According to r²SCAN+rVV10, rock-salt CaO with 8 Sr for Ca in 16 formula units (one quasi-random cell, stress-free, space group P1) (remark: not checked against measurements) has an effective coordination number of Ca of 6, a maximum displacement d_max of Ca from its ideal site of 0.06 angstrom and a maximum displacement d_max of O from its ideal site of 0.12 angstrom.